Simulation summary

compound  case  theory  remark  result
gas-phase reaction SnMe3(NMe2) → SnHMe3 + MeN=CH2  -  ωB97M-V//PBE0-D3(BJ)  not checked against measurements  activation enthalpy at 298 K (one step) 253.6 kJ/mol; Gibbs energy of activation at 298 K and 1 bar (one step) 256 kJ/mol; Gibbs energy of activation at 500 K and 1 bar (one step) 256 kJ/mol; Gibbs energy of activation at 700 K and 1 bar (one step) 256 kJ/mol
gas-phase reaction AsH2Et → AsH3 + C2H4  -  PBE0-D3(BJ)  not checked against measurements  activation enthalpy at 298 K (one step) 256.4 kJ/mol; activation entropy at 298 K and 1 bar (one step) 3 J/(mol K)
gas-phase reaction InMe2(iPr) → InHMe2 + propene  -  ωB97M-V//PBE0-D3(BJ)  not checked against measurements  activation enthalpy at 298 K (one step) 150.0 kJ/mol; Gibbs energy of activation at 298 K and 1 bar (one step) 158 kJ/mol; Gibbs energy of activation at 500 K and 1 bar (one step) 161 kJ/mol; Gibbs energy of activation at 700 K and 1 bar (one step) 165 kJ/mol
gas-phase reaction NH2CH2CH2NH2 → CH2CHNH2 + NH3  -  CCSD(T)//PBE0-D3(BJ)  the same calculation in ωB97M-V missed its lab check on main-group barriers  activation enthalpy at 298 K (one step) 301.3 kJ/mol
HfF4 + SiH3 → HfF3 + SiH3F (abstraction, gas phase)  -  ωB97M-V//ωB97X-D3(BJ)  this method missed its lab check on activation energies; strong spin-orbit coupling is left out  activation enthalpy at 298 K (from separated reactants, doublet path) 38.4 kJ/mol
the gas-phase reaction BaCp2 + H2O → BaCp(OH) + CpH  -  PBE0-D3(BJ)  not checked against measurements; the saddle lies below the separated products; the barrier from the reactants' complex may be much higher  activation enthalpy at 298 K (one step, from separated reactants) 20.1 kJ/mol; activation entropy at 298 K and 1 bar (one step, from separated reactants) -146 J/(mol K)
gas-phase reaction Al(C2H5)2(MeCp) → AlH(C2H5)(MeCp) + C2H4  -  r2SCAN-D4//PBE0-D3(BJ)  the same calculation in ωB97M-V missed its lab check on main-group barriers  activation enthalpy at 298 K (one step) 141.0 kJ/mol
gas-phase reaction Ru(cyclo[CHCHCHCHN])(EtCp) + SiH(NH2)3 → RuH(cyclo[CHCHCHCHN]) + Si(NH2)3(cyclo[C(CH2CH3)CHCHCHCH])  second reactant: a molecular model of a hydride on nitride; surface modeled: silicon nitride  ωB97M-V//ωB97X-D3(BJ)  not checked against measurements; the saddle lies below the separated products; another of the model's groups binds in the highest saddle, which may lie too low  activation enthalpy at 298 K (from separated reactants, singlet path) 210.9 kJ/mol
the gas-phase reaction GaH2I → GaH + HI  -  r2SCAN-D4//PBE0-D3(BJ)  not checked against measurements; the saddle lies below the separated products  activation enthalpy at 298 K (one step) 177.1 kJ/mol
gas-phase ligand exchange Cu(acac)2 + SiH2Cl2 → Cu(acac)Cl + SiH2ClOC(CH3)(CHC(CH3)(O))  acac: acetylacetonate  ωB97M-V//ωB97X-D3(BJ)  not checked against measurements  activation enthalpy at 298 K (from separated reactants, doublet path) 46.1 kJ/mol
silylation channel of the gas-phase Ti(CH3)Cl3 + Si2H6 reaction leading to Ti(SiH3)(CH3)Cl2 + SiH3Cl  -  PBE0-D3(BJ)//ωB97X-D3(BJ)  not checked against measurements  activation enthalpy at 298 K (from separated reactants, singlet path) 158.1 kJ/mol
AlCl3 + CH3 → AlCl2 + CH3Cl (abstraction, gas phase)  -  ωB97M-V//ωB97X-D3(BJ)  this method missed its lab check on activation energies; the saddle lies below the separated products  activation enthalpy at 298 K (from separated reactants, doublet path) 132.8 kJ/mol
gas-phase reaction Si(NMe2)4 + NH3 → Si(NH2)(NMe2)3 + HNMe2  -  ωB97M-V//PBE0-D3(BJ)  not checked against measurements; the barrier from the reactants' complex may be much higher  activation enthalpy at 298 K (one step, from separated reactants) 153.0 kJ/mol; Gibbs energy of activation at 298 K and 1 bar (one step, from separated reactants) 202 kJ/mol; Gibbs energy of activation at 500 K and 1 bar (one step, from separated reactants) 234 kJ/mol; Gibbs energy of activation at 700 K and 1 bar (one step, from separated reactants) 265 kJ/mol
gas-phase reaction Zr(MeCp)2Me(OMe) + NH3 → Zr(MeCp)2(NH2)(OMe) + CH4  -  ωB97M-V//PBE0-D3(BJ)  not checked against measurements; the barrier from the reactants' complex may be much higher  activation enthalpy at 298 K (one step, from separated reactants) 89.8 kJ/mol; Gibbs energy of activation at 298 K and 1 bar (one step, from separated reactants) 138 kJ/mol; Gibbs energy of activation at 500 K and 1 bar (one step, from separated reactants) 171 kJ/mol; Gibbs energy of activation at 700 K and 1 bar (one step, from separated reactants) 202 kJ/mol
gas-phase reaction AsH2(NiPr2) → AsH3 + iPrN=CMe2  -  PBE0-D3(BJ)  not checked against measurements  activation enthalpy at 298 K (one step) 236.7 kJ/mol; activation entropy at 298 K and 1 bar (one step) 0 J/(mol K)
the gas-phase oxidative addition Ru(dmbd)(CO)2 + SiH2Cl2 → Ru(SiH2Cl)(dmbd)Cl(CO)2  dmbd: 2,3-dimethylbutadiene  PW6B95-D3(BJ)//ωB97X-D3(BJ)  the same calculation in ωB97M-V missed its lab check on activation energies; part of the path wasn't followed, so the barrier may be higher  activation enthalpy at 298 K (from separated reactants, singlet path) -9.3 kJ/mol
protonolysis channel of the gas-phase IrF6 + (CH3)3CNH2 reaction leading to Ir((CH3)3CNH)F5 + HF  -  ωB97M-V//ωB97X-D3(BJ)  this method missed its lab check on activation energies; strong spin-orbit coupling is left out  activation enthalpy at 298 K (from separated reactants, quartet path) 30.2 kJ/mol
gas-phase reaction CoCp(CO)2 + Si(OH)(NH2)3 → Co(OSi(NH2)3)(CO)2 + CpH  second reactant: a molecular model of a silanol on nitride; surface modeled: silicon nitride  r2SCAN-D4//ωB97X-D3(BJ)  not checked against measurements; the saddle lies below the separated products; another of the model's groups binds in the highest saddle, which may lie too low  activation enthalpy at 298 K (from separated reactants, triplet path) 107.5 kJ/mol
gas-phase reaction Hf(CH3)2Cp2 + B(OH)(OSiH3)2 → Hf(OB(OSiH3)2)(CH3)Cp2 + CH4  second reactant: a molecular model of boron's hydroxyl; surface modeled: silica  PBE0-D3(BJ)//ωB97X-D3(BJ)  not checked against measurements  activation enthalpy at 298 K (from separated reactants, singlet path) 18.3 kJ/mol
oxidative addition Mo(CO)5(g) + CH3CH2I(g) → Mo(C2H5)I(CO)5(g)  -  ωB97M-V//ωB97X-D3(BJ)  this method missed its lab check on activation energies; backside and radical paths weren't searched  activation enthalpy at 298 K (from separated reactants, singlet path) 67.2 kJ/mol
gas-phase formation of Mo(HCOO)Cl3 and HCl from MoCl4 and HCOOH by protonolysis  -  PW6B95-D3(BJ)//ωB97X-D3(BJ)  the same calculation in ωB97M-V missed its lab check on activation energies  activation enthalpy at 298 K (from separated reactants, triplet path) 22.8 kJ/mol
gas-phase reaction WOCl4 + SiH4 → W(O)HCl3 + SiH3Cl  -  ωB97M-V//PBE0-D3(BJ)  not checked against measurements  activation enthalpy at 298 K (one step, from separated reactants) 79.4 kJ/mol; Gibbs energy of activation at 298 K and 1 bar (one step, from separated reactants) 120 kJ/mol; Gibbs energy of activation at 500 K and 1 bar (one step, from separated reactants) 149 kJ/mol; Gibbs energy of activation at 700 K and 1 bar (one step, from separated reactants) 177 kJ/mol
gas-phase reaction Y(NMe2)3 → YH(NMe2)2 + MeN=CH2  -  CCSD(T)//PBE0-D3(BJ)  not checked against measurements; the saddle lies below the separated products  activation enthalpy at 298 K (one step) 100.7 kJ/mol
gas-phase reaction Cu(NEt2) → CuH + EtN=CHMe  -  PBE0-D3(BJ)  not checked against measurements  activation enthalpy at 298 K (one step) 137.0 kJ/mol; activation entropy at 298 K and 1 bar (one step) -2 J/(mol K)
gas-phase reaction HN(CH3)2 + cyclo[OSiH2OSiH2OSiH2OSiH2] → CH3N(CH3)SiH2OSiH2OSiH2OSiH2OH  second reactant: a molecular model of a siloxane ring of four Si; surface modeled: silica  ωB97M-V//ωB97X-D3(BJ)  not checked against measurements  activation enthalpy at 298 K (from separated reactants, singlet path) 80.9 kJ/mol
gas-phase reaction Si(NMe2)3(NEt2) → SiH(NMe2)3 + EtN=CHMe  -  ωB97M(2)//PBE0-D3(BJ)  not checked against measurements  activation enthalpy at 298 K (one step) 309.1 kJ/mol
Al(CH3)3 + CH3 → Al(CH2)(CH3)2 + CH4 (abstraction, gas phase)  -  PW6B95-D3(BJ)//ωB97X-D3(BJ)  the same calculation in ωB97M-V missed its lab check on activation energies  activation enthalpy at 298 K (from separated reactants, doublet path) 35.1 kJ/mol
silylation channel of the gas-phase MoOCl4 + Si2Cl6 reaction leading to MoO(SiCl3)Cl3 + SiCl4  -  PBE0-D3(BJ)//ωB97X-D3(BJ)  not checked against measurements  activation enthalpy at 298 K (from separated reactants, singlet path) 176.9 kJ/mol
gas-phase reaction C6H5NH2 + Si(CH3)(OSiH3)3 → CH4 + Si(OSiH3)3(NHC6H5)  second reactant: a molecular model of a methyl; surface modeled: a low-k organosilicate  ωB97M-V//ωB97X-D3(BJ)  not checked against measurements  activation enthalpy at 298 K (from separated reactants, singlet path) 199.0 kJ/mol
the gas-phase reaction SiH3Br → SiH2 + HBr  -  r2SCAN-D4//PBE0-D3(BJ)  not checked against measurements; the saddle lies below the separated products  activation enthalpy at 298 K (one step) 298.9 kJ/mol
gas-phase reaction Te(NEt2)2 + NH3 → Te(NH2)(NEt2) + HNEt2  -  PBE0-D3(BJ)  not checked against measurements; the barrier from the reactants' complex may be much higher  activation enthalpy at 298 K (one step, from separated reactants) 59.8 kJ/mol; activation entropy at 298 K and 1 bar (one step, from separated reactants) -155 J/(mol K)
gas-phase reaction CF3CHCHC(CF3)O → CF2CCHC(CF3)O + HF  -  CCSD(T)//PBE0-D3(BJ)  the same calculation in ωB97M-V missed its lab check on main-group barriers  activation enthalpy at 298 K (one step) 327.0 kJ/mol